Computed values

Mg2Y6C (space group C2/m), (001)-oriented surface, film thickness 17.1 Å / DFT (r2SCAN) / DOS within ~0.2 eV of EF: 1.119 states/eV per atom
WPd4Au (space group Pmmm) / HSE12 / DOS within ~0.2 eV of EF: 0.383 states/eV per atom
SrIrBN (space group P4/nmm), (100)-oriented surface, film thickness 9.4 Å / optB88-vdW / DOS within ~0.2 eV of EF: 0.600 states/eV per atom
CaNi4Sn6 (space group I-42m), (001)-oriented surface, film thickness 9.4 Å / SOGGA / DOS within ~0.2 eV of EF: 0.524 states/eV per atom
Co4Pt3 (space group I4/mmm), (001) surface, 12.5 Å film / DFT (r2SCAN) / DOS within ~0.2 eV of EF: 0.946 states/eV per atom / electron spin polarization in an energy window around EF: -67.26 % / largest on-site spin moment: 2.122 μB
SrCo2Ga2, (100) film, about 10 Å thick, with Sn for the outermost Ga / DFT (r2SCAN) / DOS within ~0.2 eV of EF: 0.577 states/eV per atom / electron spin polarization in an energy window around EF: -12.47 % / largest on-site spin moment: 1.672 μB
BaYPd2Ga2 (space group P-3m1), (11-20)-oriented surface, film thickness 9.0 Å / hybrid DFT (HSE06) / DOS within ~0.2 eV of EF: 0.622 states/eV per atom
HT-TiPtGe, (010)-oriented surface, film thickness 3.9 Å / r2SCAN+SOC / DOS within ~0.2 eV of EF: 0.895 states/eV per atom